DFT results

Q: What does BEEF-vdW give for Pd-site Au (site 2 of 3) in Lu3Pd4 [#148] (1 in 16)?
A: The density of states within about 0.4 eV of the Fermi level is 0.512 states/eV per atom.

Q: What does HSE06 give for a neutral B vacancy in Ta2FeB2 [P4/mbm] (30-atom cell)?
A: The density of states within about 0.4 eV of the Fermi level is 0.267 states/eV per atom, the spin polarisation near the Fermi level is -3.26 %, the net spin moment of the cell is 12.58 μB and the largest spin moment on one atom is 2.708 μB.